Simulation summary

| Compound | Space group | Case | Theory | Result |
|---|---|---|---|---|
| Al$_7$Sb$_5$As$_2$ | R3m, No. 160 | (0001) in-plane biaxial strain of -2% | PET-OMAD-S (machine-learned potential) | strain energy 7.836 meV atom⁻¹; half-trace of the in-plane stress tensor (compression negative) -2.340 GPa |
| SrTa2O6 | P-31m | +1.2% biaxial strain in the (10-10) plane | MS0 | strain energy 1.769 meV atom⁻¹; half-trace of the in-plane stress tensor (compression negative) 1.862 GPa |
| Ga$_3$CoSc$_3$Ge$_2$ | P$\bar{6}$2m, No. 189 | ε = +1.5% along [1$\bar{1}$00], all other strain components zero | PET-MAD-S 1.6 (machine-learned potential) | strain energy 1.909 meV atom⁻¹; uniaxial stress (tension positive) 2.463 GPa |
| Cu$_2$SrO$_3$ | Pmmn, No. 59 | (010) in-plane biaxial strain of +1.6% | PET-MAD-S 1.6 (machine-learned potential) | strain energy 3.393 meV atom⁻¹; half-trace of the in-plane stress tensor (compression negative) 2.509 GPa |